Within DFT (r2SCAN), Pb2Hg2S3Te [Amm2] is found to have a harmonic mean of the directional hole effective masses of 1.080 m_e. Within LMBJ, Al$_2$Mg$_3$O$_6$ [R3m] (remark: doubtful) is found to have a harmonic mean of the directional hole effective masses of 4.600 m_e. Ca2ScBiO6 [Fm-3m] was studied in LAK, where its harmonic mean of the directional hole effective masses equals 1.238 m_e. Within r2SCAN+D3(BJ), C10H8N6 [P21] (at 1 GPa) (remark: doubtful: two programs disagree under rVV10) is found to have a harmonic mean of the directional hole effective masses of 7.113 m_e. Ba2SrIn3Si3H3 [R3] was studied in DFT (PBEsol), where its harmonic mean of the directional hole effective masses equals 0.554 m_e and its median photon energy of the optical transitions equals 2.448 eV. silica (SiO$_2$) [Cc] (biaxially strained by +1.5% in the (001) plane) was studied in SCAN+rVV10 (remark: doubtful), where its harmonic mean of the directional hole effective masses equals 2.430 m_e. alpha-silver gallium oxide (biaxially strained by +2.25% in the (0001) plane) was studied in WC, where its harmonic mean of the directional hole effective masses equals 0.893 m_e, its E$_{strain}$ equals 10.79 meV per atom and its avg. in-plane stress (+ = tension) equals 6.267 GPa. Within r2SCAN+D3(BJ), CH$_7$P$_7$O$_4$ [Pc] (at 1.5 gigapascals) (remark: doubtful) is found to have a harmonic mean of the directional hole effective masses of 1.412 m_e. Within LDA+U, NiUSr$_2$O$_6$ [Fm$\bar{3}$m] (remark: doubtful) is found to have a harmonic mean of the directional hole effective masses of 1.293 m_e. Cu2CdTiSeS3 [P1, no. 1] was studied in DFT (PBEsol), where its harmonic mean of the directional hole effective masses equals 0.879 m_e. BaLi2O2 [I41/amd] was studied in DFT-LDA, where its harmonic mean of the directional hole effective masses equals 1.090 m_e. strontium nitride hydride (Sr$_2$NH) [Fd$\bar{3}$m] (using the Sr$_2$NF cell parameters) was studied in vdW-DF-cx, where its harmonic mean of the directional hole effective masses equals 4.195 m_e. Al5CuSe6S2 [R3m] was studied in DFT (PBEsol), where its harmonic mean of the directional hole effective masses equals 0.735 m_e. Mg2VO3 [C2/m] was studied in HISS (remark: doubtful), where its harmonic mean of the directional hole effective masses equals 2.679 m_e. Within DFT (PBEsol), CdPbSe$_2$ [P3m1] (remark: doubtful) is found to have a harmonic mean of the directional hole effective masses of 0.596 m_e. monoclinic Rb2Al2BiAsH2 [No. 6] (ε_[010] = -1.6%, uniaxial) was studied in DFT (r2SCAN) (remark: doubtful), where its harmonic mean of the directional hole effective masses equals 0.282 m_e.